Simulation summary

[r2SCAN] yttrium fluorosulfide (YSF) in P-6m2, hexagonal: magnetic moment = 0.00 μB/atom
[r2SCAN] Li11Nb12O36 in P1 (remark: the magnetic order is undecided): magnetic moment = 0.02 μB/atom
[HSE06] Cu2S4SbTl in Ama2, orthorhombic: magnetic moment = 0.00 μB/atom
[r2SCAN] Cs4Se4V in I41/acd, tetragonal (remark: the magnetic order is undecided): magnetic moment = 0.11 μB/atom